DFT results

## (001)-oriented α-PbCl<sub>2</sub> surface, 10.0 Å thick layer
HSE results
mean distance to the nearest neighbour: 2.781 Å
distance between the film's outermost nuclei: 8.562 Å
shortest distance between two atoms: 2.644 Å

## (010)-oriented Hf<sub>5</sub>TaC<sub>6</sub> surface (C2/m, No. 12), 9.7 Å thick layer
r²SCAN results
mean distance to the nearest neighbour: 2.178 Å
distance between the film's outermost nuclei: 7.902 Å
shortest distance between two atoms: 2.106 Å

## ZrNi<sub>2</sub>Ga, thin film exposing the (110) face, t ≈ 8 Å, outermost Ga atoms replaced with In
GGA-PBEsol results
mean distance to the nearest neighbour: 2.541 Å
height between the outermost atoms: 6.810 Å
distance from a replaced site to the nearest atom of the rest of the film: 2.659 Å

## (110)-oriented NbVFe<sub>2</sub> surface (P4/mmm, No. 123), 5.9 Å thick layer
GGA-PBEsol results
remark: doubtful
mean distance to the nearest neighbour: 2.438 Å
distance between the film's outermost nuclei: 4.131 Å
shortest distance between two atoms: 2.340 Å

## HfNb2Ga2 (P4/mbm), (100) surface, 7.0 Å film
r²SCAN results
mean distance to the nearest neighbour: 2.645 Å
distance between the film's outermost nuclei: 5.524 Å
shortest distance between two atoms: 2.571 Å

## (100)-oriented SrLaSi<sub>3</sub> surface (Cmcm, No. 63), 9.0 Å thick layer
r²SCAN results
mean distance to the nearest neighbour: 2.685 Å
distance between the film's outermost nuclei: 7.534 Å
shortest distance between two atoms: 2.304 Å

## NiCu<sub>2</sub>Al<sub>2</sub>, thin film exposing the (010) face, ~7 Å thick ({001} of the parent tetragonal lattice), outermost Al replaced by In
GGA-PBEsol results
mean distance to the nearest neighbour: 2.487 Å
height between the outermost atoms: 6.431 Å
distance from a replaced site to the nearest atom of the rest of the film: 2.623 Å

## (010)-oriented FeSb<sub>2</sub> surface (Pnnm, No. 58), 9.7 Å thick layer
GGA-PBEsol results
mean distance to the nearest neighbour: 2.523 Å
distance between the film's outermost nuclei: 8.488 Å
shortest distance between two atoms: 2.508 Å

## (110)-oriented Ti<sub>2</sub>CoZn surface (P4/mmm, No. 123), 8.5 Å thick layer
r²SCAN results
mean distance to the nearest neighbour: 2.527 Å
distance between the film's outermost nuclei: 6.533 Å
shortest distance between two atoms: 2.400 Å

## (100)-oriented Co<sub>2</sub>Pt<sub>2</sub>Ni<sub>5</sub> surface (C2/m, No. 12), 10.2 Å thick layer
r²SCAN results
mean distance to the nearest neighbour: 2.440 Å
distance between the film's outermost nuclei: 9.505 Å
shortest distance between two atoms: 2.371 Å

## SrAu2AgAl2 (P-3m1), (10-10) surface, 11.5 Å film
r²SCAN results
mean distance to the nearest neighbour: 2.688 Å
distance between the film's outermost nuclei: 10.22 Å
shortest distance between two atoms: 2.465 Å

## LaIrZn (Pnma), (001) surface, 12.3 Å film
r²SCAN results
mean distance to the nearest neighbour: 2.681 Å
distance between the film's outermost nuclei: 11.27 Å
shortest distance between two atoms: 2.583 Å

## (001)-oriented ScGe<sub>3</sub> surface (Cmcm, No. 63), 5.7 Å thick layer
r²SCAN results
mean distance to the nearest neighbour: 2.575 Å
distance between the film's outermost nuclei: 4.092 Å
shortest distance between two atoms: 2.431 Å

## (100)-oriented TaFePt<sub>2</sub> surface (I4/mmm, No. 139), 3.8 Å thick layer
GGA-PBEsol results
mean distance to the nearest neighbour: 2.552 Å
distance between the film's outermost nuclei: 1.882 Å
shortest distance between two atoms: 2.508 Å

## (101)-oriented IrAuSn<sub>4</sub> surface (P4/mmm, No. 123), 11.3 Å thick layer
r²SCAN results
mean distance to the nearest neighbour: 2.751 Å
distance between the film's outermost nuclei: 9.531 Å
shortest distance between two atoms: 2.644 Å

## (001)-oriented RuNi<sub>5</sub> surface (Pmmn, No. 59), 10.0 Å thick layer
r²SCAN results
mean distance to the nearest neighbour: 2.418 Å
distance between the film's outermost nuclei: 8.723 Å
shortest distance between two atoms: 2.332 Å

## (100)-oriented BeZn<sub>3</sub>Te<sub>4</sub> surface (I-42m, No. 121), 8.9 Å thick layer
HSE results
mean distance to the nearest neighbour: 2.476 Å
distance between the film's outermost nuclei: 9.579 Å
shortest distance between two atoms: 2.378 Å

## (100)-oriented trirutile NiTa<sub>2</sub>O<sub>6</sub> surface, 9.5 Å thick layer
HSE results
mean distance to the nearest neighbour: 1.912 Å
distance between the film's outermost nuclei: 9.165 Å
shortest distance between two atoms: 1.802 Å

## GaAlB2P4 (Cm), (010) surface, 3.5 Å film
r²SCAN results
mean distance to the nearest neighbour: 1.985 Å
distance between the film's outermost nuclei: 2.709 Å
shortest distance between two atoms: 1.861 Å

## (100)-oriented BaCo<sub>2</sub>Ge<sub>2</sub> surface (I4/mmm, No. 139), 5.9 Å thick layer
GGA-PBEsol results
mean distance to the nearest neighbour: 2.435 Å
distance between the film's outermost nuclei: 4.565 Å
shortest distance between two atoms: 2.197 Å

## (100)-oriented YPt<sub>2</sub>GaGe surface (P4/nmm, No. 129), 4.1 Å thick layer
r²SCAN results
mean distance to the nearest neighbour: 2.539 Å
distance between the film's outermost nuclei: 3.006 Å
shortest distance between two atoms: 2.445 Å

## (11-20)-oriented SnHgS<sub>2</sub> surface (P-3m1, No. 164), 3.6 Å thick layer
r²SCAN results
mean distance to the nearest neighbour: 2.624 Å
distance between the film's outermost nuclei: 2.553 Å
shortest distance between two atoms: 2.412 Å

## (11-20)-oriented La<sub>2</sub>Zr<sub>3</sub>Zn<sub>2</sub> surface (R3m, No. 160), 7.6 Å thick layer
r²SCAN results
mean distance to the nearest neighbour: 2.917 Å
distance between the film's outermost nuclei: 5.738 Å
shortest distance between two atoms: 2.776 Å

## La2PtSe (P63/mmc), (11-20) surface, 4.1 Å film
r²SCAN results
mean distance to the nearest neighbour: 2.821 Å
distance between the film's outermost nuclei: 2.257 Å
shortest distance between two atoms: 2.755 Å

## (10-10)-oriented MgZn2-type LuRe<sub>2</sub> surface, 13.8 Å thick layer
r²SCAN results
mean distance to the nearest neighbour: 2.718 Å
distance between the film's outermost nuclei: 12.40 Å
shortest distance between two atoms: 2.494 Å

## (100)-oriented LaPd<sub>5</sub>Ag<sub>2</sub> surface (I4/mmm, No. 139), 8.3 Å thick layer
r²SCAN results
mean distance to the nearest neighbour: 2.781 Å
distance between the film's outermost nuclei: 6.649 Å
shortest distance between two atoms: 2.724 Å

## MnHfSb2 (P-3m1), (10-10) surface, 13.7 Å film
GGA-PBEsol results
mean distance to the nearest neighbour: 2.719 Å
distance between the film's outermost nuclei: 12.83 Å
shortest distance between two atoms: 2.654 Å

## (010)-oriented Ag<sub>5</sub>Cu<sub>4</sub> surface (Fmm2, No. 42), 11.8 Å thick layer
r²SCAN results
mean distance to the nearest neighbour: 2.583 Å
distance between the film's outermost nuclei: 9.954 Å
shortest distance between two atoms: 2.440 Å

## (100)-oriented YZrGe surface (P4/nmm, No. 129), 4.1 Å thick layer
r²SCAN results
mean distance to the nearest neighbour: 2.799 Å
distance between the film's outermost nuclei: 2.103 Å
shortest distance between two atoms: 2.777 Å

## Gd2CuO4 (I4/mmm), (100) surface, 7.7 Å film
GGA-PBEsol results
mean distance to the nearest neighbour: 2.064 Å
distance between the film's outermost nuclei: 5.898 Å
shortest distance between two atoms: 1.857 Å

## (101)-oriented MgY<sub>3</sub>Ir<sub>2</sub> surface (P4/mmm, No. 123), 9.9 Å thick layer
r²SCAN results
mean distance to the nearest neighbour: 2.850 Å
distance between the film's outermost nuclei: 8.428 Å
shortest distance between two atoms: 2.642 Å

## RuPtP, thin film exposing the (110) face, t ≈ 8 Å, outermost Pt atoms replaced with Au
GGA-PBEsol results
mean distance to the nearest neighbour: 2.338 Å
height between the outermost atoms: 6.167 Å
distance from a replaced site to the nearest atom of the rest of the film: 2.464 Å